DFT results

According to r2SCAN and r2SCAN+rVV10, Sr₂CaTe₃ in No. 164 has a frequency of the highest polar LO mode of 213 cm^-1.

At the HSE06 hybrid DFT level, KCuCrF₆ in No. 14 shows an ε_inf of 2.26, a RI of 1.50, a birefringence Δn of 0.026, a reflectance in the transparent region below the gap of 0.041 and an electronic polarisability of 8.56 Å³ per formula unit.

At the r2SCAN meta-GGA level, Zn3InAlO6 in R3m shows an energy above the convex hull of 33 meV atom⁻¹, an E_coh of 4.55 eV/atom and a density of 5.73 g/cm^3.

According to r2SCAN with spin–orbit coupling, hole transport in LiB₂N₂H₁₁ in No. 14 has a Seebeck coefficient S at T = 600 K and doping concentration 1e+18 cm⁻³ of 810 μV K⁻¹, a Seebeck coefficient S at T = 600 K and doping concentration 1e+19 cm⁻³ of 612 μV K⁻¹, a Seebeck coefficient S at T = 600 K and doping concentration 1e+20 cm⁻³ of 414 μV K⁻¹ and a Seebeck coefficient S at T = 600 K and doping concentration 1e+21 cm⁻³ of 216 μV K⁻¹.

According to r2SCAN with spin–orbit coupling, hole transport in Sc₂Te₃ in No. 12 (remark: The undoped crystal's own electrons and holes change the coefficient by 10 μV/K or more up to 10¹⁹ per cm³ at 300 K, up to 10²⁰ at 600 K and up to 10²⁰ at 900 K, and the second set's often at heavier doping and lower temperature too. Those values, of which some even have their sign reversed, hang on the overlap, and on giving electrons and holes the same relaxation time. r2SCAN can close a real gap. HSE06 gives these bands a gap of 0.22 eV) has a Seebeck coefficient S at T = 300 K and doping concentration 1e+18 cm⁻³ of -15 μV K⁻¹, a Seebeck coefficient S at T = 300 K and doping concentration 1e+19 cm⁻³ of 16 μV K⁻¹ and a Seebeck coefficient S at T = 300 K and doping concentration 1e+20 cm⁻³ of 52 μV K⁻¹.

At the r2SCAN meta-GGA level, PbSO3 in P21/m shows a vibrational Helmholtz energy A_vib at 50 K of 66 meV atom⁻¹, a vibrational Helmholtz energy A_vib at 100 K of 62 meV atom⁻¹, a vibrational Helmholtz energy A_vib at 200 K of 46 meV atom⁻¹, a vibrational Helmholtz energy A_vib at 298 K of 22 meV atom⁻¹, a vibrational Helmholtz energy A_vib at 600 K of -87 meV atom⁻¹ and a vibrational Helmholtz energy A_vib at 1000 K of -287 meV atom⁻¹.

According to r2SCAN+rVV10, Ag₂HgSiTe₃Se in No. 8 has a theoretical smallest valence-to-conduction band separation at the same k-point of 0.51 eV and a theoretical Eg (with SOC) of 0.42 eV.

According to r2SCAN and r2SCAN+rVV10, TeO₃ in No. 12 has an ε(0) of 6.8.

According to r2SCAN with spin–orbit coupling, electrons in Ba5Ti2N6 in P-1 has a Seebeck coefficient S at T = 300 K and doping concentration 1e+18 cm⁻³ of -507 μV K⁻¹, a Seebeck coefficient S at T = 300 K and doping concentration 1e+19 cm⁻³ of -311 μV K⁻¹, a Seebeck coefficient S at T = 300 K and doping concentration 1e+20 cm⁻³ of -134 μV K⁻¹ and a Seebeck coefficient S at T = 300 K and doping concentration 1e+21 cm⁻³ of -32 μV K⁻¹.

At the r2SCAN with spin–orbit coupling level, electrons in ZnSnSb2 in I-42d (remark: The undoped crystal's own electrons and holes change the coefficient by 10 μV/K or more up to 10¹⁹ per cm³ at 600 K and up to 10¹⁹ at 900 K, and the second set's often at heavier doping and lower temperature too. Those values hang on the gap, and on giving electrons and holes the same relaxation time. r2SCAN usually makes a gap too narrow) shows a maximum S²σ/τ at 300 K for abs(S) ≥ 100 μV/K of 11 ×10¹⁰ W/(m K² s) and a maximum S²σ/τ at 600 K for abs(S) ≥ 100 μV/K of 39 ×10¹⁰ W/(m K² s).

According to r2SCAN meta-GGA, Ba₃CaIr₂O₉ in No. 164 (remark: may be too low, without LO-TO splitting) has a largest phonon frequency in the Brillouin zone of 772 cm^-1.

According to r2SCAN with spin–orbit coupling, n-type carriers in wurtzite-stannite Cu₂HgSiS₄ (remark: The undoped crystal's own electrons and holes change the coefficient by 10 μV/K or more up to 10¹⁸ per cm³ at 900 K, and the second set's often at heavier doping and lower temperature too. Those values hang on the gap, and on giving electrons and holes the same relaxation time. r2SCAN usually makes a gap too narrow. HSE06 gives these bands a gap of 1.64 eV) has a peak τ-scaled power factor σS²/τ at 300 K of 1.9 ×10¹⁰ W/(m K² s), a peak τ-scaled power factor σS²/τ at 600 K of 13 ×10¹⁰ W/(m K² s) and a peak τ-scaled power factor σS²/τ at 900 K of 29 ×10¹⁰ W/(m K² s).

According to r2SCAN meta-GGA, MnPt₄ in No. 87 has an average on-site force constant of Mn of 110 N/m and an average on-site force constant of Pt of 162 N/m.

At the r2SCAN+U and HSE06 level, ZnMnIn₂O₆ in No. 146 (remark: signs depend on the cell's orientation) shows a piezoelectric modulus d11 of 3.5 pC/N, a piezoelectric modulus d14 of -4.1 pC/N, a piezoelectric modulus d15 of 12.1 pC/N, a piezoelectric modulus d22 of 2.7 pC/N, a piezoelectric modulus d31 of 0.1 pC/N and a piezoelectric modulus d33 of 10.3 pC/N.

According to r2SCAN and r2SCAN+rVV10, Ca6Se5S in C2/m has an ε(0) of 10.8.

At the r2SCAN with spin–orbit coupling level, electrons in TaSbO5 in C2/c shows a peak τ-scaled power factor σS²/τ at 300 K of 7.0 ×10¹⁰ W/(m K² s), a peak τ-scaled power factor σS²/τ at 600 K of 22 ×10¹⁰ W/(m K² s) and a peak τ-scaled power factor σS²/τ at 900 K of 37 ×10¹⁰ W/(m K² s).

According to r2SCAN with spin–orbit coupling, BiCuZrS4 in Imma (remark: The undoped crystal's own electrons and holes change the coefficient by 10 μV/K or more up to 10¹⁹ per cm³ at 600 K and up to 10²⁰ at 900 K, and the second set's often at heavier doping and lower temperature too. Those values, of which some even have their sign reversed, hang on the gap, and on giving electrons and holes the same relaxation time. r2SCAN usually makes a gap too narrow. HSE06 gives these bands a gap of 0.87 eV) has an undoped c-axis Seebeck coefficient at 300 K of 207 μV K⁻¹, an undoped c-axis Seebeck coefficient at 600 K of 213 μV K⁻¹ and an undoped c-axis Seebeck coefficient at 900 K of 202 μV K⁻¹.

According to r2SCAN+U, MnTi(PO4)2 in P21/m (at 600 K) has a 50% quantile of the κL-weighted phonon frequency distribution of 63 cm^-1 and a 90% quantile of the κL-weighted phonon frequency distribution of 271 cm^-1.

According to HSE06 with spin–orbit coupling, electrons in Ag2MgGeS4 in I-4 has a Seebeck coefficient S at T = 600 K and doping concentration 1e+18 cm⁻³ of -398 μV K⁻¹, a Seebeck coefficient S at T = 600 K and doping concentration 1e+19 cm⁻³ of -208 μV K⁻¹ and a Seebeck coefficient S at T = 600 K and doping concentration 1e+20 cm⁻³ of -71 μV K⁻¹.

According to r2SCAN meta-GGA, Sr₃Mg₂Cu₂P₄ in No. 164 has a largest phonon frequency in the Brillouin zone of 374 cm^-1, a highest longitudinal-optic mode frequency at the Brillouin zone centre of 370 cm^-1, an average phonon wavenumber of 191 cm^-1, a θD (from mean phonon frequency) of 367 K, a maximum phonon gap width Δω_max of 0 cm^-1 and a zero-point energy of 35.5 meV atom⁻¹.

According to r2SCAN meta-GGA, CdBeS2 in I-42d has a vibrational Helmholtz energy A_vib at 50 K of 51 meV atom⁻¹, a vibrational Helmholtz energy A_vib at 100 K of 48 meV atom⁻¹, a vibrational Helmholtz energy A_vib at 200 K of 35 meV atom⁻¹, a vibrational Helmholtz energy A_vib at 298 K of 13 meV atom⁻¹, a vibrational Helmholtz energy A_vib at 600 K of -94 meV atom⁻¹ and a vibrational Helmholtz energy A_vib at 1000 K of -292 meV atom⁻¹.

According to r2SCAN meta-GGA, HoMoO₄F in No. 14 (300 K) has an intragranular κ_lat along the a axis (grain size 100 nm) of 2.0 W/mK, a lattice thermal conductivity along the b axis within a single 100 nm grain of 1.7 W/mK and a lattice thermal conductivity along the c axis within a single 100 nm grain of 2.3 W/mK.

According to r2SCAN+rVV10, GeSiAsP in No. 156 (600 K) has a median phonon group velocity (heat-carrying modes, κ_max direction) of 2.5 km s⁻¹ and a median phonon lifetime (heat-carrying modes, κ_max direction) of 30 ps.

At the r2SCAN with spin–orbit coupling level, electrons in Fe3Al2Si3 in P-1 (remark: The undoped crystal's own electrons and holes change the coefficient by 10 μV/K or more up to 10¹⁸ per cm³ at 300 K, up to 10²⁰ at 600 K and up to 10²¹ at 900 K, and the second set's often at heavier doping and lower temperature too. Those values, of which some even have their sign reversed, hang on the gap, and on giving electrons and holes the same relaxation time. HSE06 gives these bands a gap of 1.00 eV) shows a Seebeck coefficient S at T = 600 K and doping concentration 1e+18 cm⁻³ of 274 μV K⁻¹, a Seebeck coefficient S at T = 600 K and doping concentration 1e+19 cm⁻³ of 106 μV K⁻¹, a Seebeck coefficient S at T = 600 K and doping concentration 1e+20 cm⁻³ of -375 μV K⁻¹ and a Seebeck coefficient S at T = 600 K and doping concentration 1e+21 cm⁻³ of -220 μV K⁻¹.